{"compound": "amorphous In-Ga-Zn-O (In:Ga:Zn = 2:1:3)", "system": "O atom (bonded to 2 In and 2 Zn; 3.26 Å from the defect) at an O vacancy (charge 0; the missing O was bonded to 3 In and 1 Zn; nearest metals Zn at 1.9 Å, In at 1.9 Å, In at 2.1 Å, In at 2.3 Å and Ga at 3.3 Å)", "method": "LAK on r2SCAN geometries", "remark": "such values missed their lab check; a learned potential made the glass", "quadrupole coupling C_Q of ¹⁷O [MHz]": -3.55}
{"compound": "bare tetragonal SrTiO3(001), TiO2-ended", "system": "ordered monolayer of the carboxylic acid C7H6O2 (R-COOH → RCOO* + H*, R = phenyl, H* on a surface anion), coverage 3.3 molecules nm⁻², 1 per surface cell", "method": "r2SCAN+rVV10 on rev-vdW-DF2 geometries", "remark": "this kind of calculation missed its lab check; such changes were mostly too negative", "change in work function on coating (the step in the vacuum level, with no band bending) [eV]": -1.11}
{"compound": "amorphous In-Ga-Zn-O (In:Ga:Zn = 2:1:2)", "system": "O atom (bonded to 2 In and 1 Ga; 3.39 Å from the defect) at an O vacancy holding two H (charge +2; as one H on metal and a hydroxyl; the missing O was bonded to 1 In, 1 Ga and 1 Zn; nearest metals Ga at 1.7 Å, In at 2.3 Å, Zn at 2.4 Å, In at 3.3 Å and Zn at 3.4 Å)", "method": "r²SCAN", "remark": "not checked against measurements; a learned potential made the glass; without the cell's charged background, about 0.2 eV higher per unit of positive charge; with the core hole its sign may differ", "initial-state O 1s binding-energy shift (relative to its element's mean in the defect-free film) [eV]": 0.73, "initial-state O 1s binding-energy shift (relative to the same atom without the defect) [eV]": 0.39}
{"compound": "AlCpI2 adsorbed on Al-terminated Ni2Al3(10-11)", "method": "detailed balance with unit sticking on RPBE//rev-vdW-DF2", "remark": "the same calculation in rev-vdW-DF2 missed its lab check on binding energies; an adsorbate's ring lies on the surface, and has nearly left its metal; some starts fell apart, so it may be short-lived", "log10 of the desorption rate constant in s⁻¹ (200 °C)": 5.1, "log10 of the desorption rate constant in s⁻¹ (300 °C)": 7.6, "log10 of the desorption rate constant in s⁻¹ (400 °C)": 9.2}